At the OFR2 level, C₇H₇N₅O₂S (P1̄, #2) shows a calculated band gap of 3.7 eV.
At the HSE06+D3(BJ) level, S₄Se₆Sn₄Zr (P3m1, #156) shows a calculated band gap of 1.2 eV.
According to DFT (LDA), WV2Se4Te2 (P3m1) (no spin) has a calculated band gap of 0.0 eV.
According to AM05, BNi₂Pd (Cmcm, #63) ((001) in-plane biaxial strain of +1%) has a calculated band gap of 0.0 eV.